First-principles data

formula & symmetry & system & measured & theory & remark & result \\
\hline
4H-ZnS & - & -0.75% biaxial strain parallel to (0001) & unstrained ZnS (phase not stated): hole mass = 0.58 m_e (300 K, zincblende and wurtzite not distinguished) & PBEsol+U & - & harmonic average of the effective mass of holes over crystal directions 0.435 mₑ \\
ScNaF$_{4}$ & #166 & uniaxially strained by +2.4% along [0001] & - & PBE & doubtful & harmonic average of the effective mass of holes over crystal directions 3.008 mₑ \\
ordered In$_{0.5}$Ga$_{0.5}$AlO$_{3}$ & R3, no. 146 & - & - & SCAN & doubtful & harmonic average of the effective mass of holes over crystal directions 1.701 mₑ \\
Pb$_{2}$SnTiO$_{6}$ & #99 & - & - & PBE & - & harmonic average of the effective mass of holes over crystal directions 0.696 mₑ; ΔE relative to P4/mmm -31.18 meV/atom \\